First-principles data

## indium antimonide, palladium replacing indium
DD-RSH-CAM results
remark: a further charge may be stable; this method missed its lab check
sole stable charge state: 0.00 e

## zinc telluride, interstitial argon atom
r2SCAN+rVV10 with HSE06 band edges results
remark: a lower state may be missing
sole stable charge state: 0.00 e

## zinc-blende ZnS (space group F-43m), calcium replacing zinc
r2SCAN with HSE06 band edges results
sole stable charge state: 0.00 e

## BiSbTe3 (space group P2/m), aluminum replacing bismuth, ordered alloy
hybrid DFT (HSE06) results
remark: a further charge may be stable; this method missed its lab check
sole stable charge state: 0.00 e

## ordered Mg0.75Cd0.25Te (space group P-43m), zinc replacing magnesium, ordered alloy
hybrid DFT (HSE06) results
sole stable charge state: 0.00 e

## ordered In0.25Al0.75As (space group P-43m), erbium replacing aluminum, ordered alloy
DD-RSH-CAM results
sole stable charge state: 0.00 e

## ordered AlSb0.125As0.875 (space group F-43m), phosphorus replacing antimony, ordered alloy
r2SCAN with HSE06 band edges results
sole stable charge state: 0.00 e

## ordered In0.5Al0.5P (space group P-4m2), interstitial potassium atom
r2SCAN with HSE06 band edges results
remark: the carriers may be the host's own; a lower state may be missing; a further charge may be stable
sole stable charge state: 1 e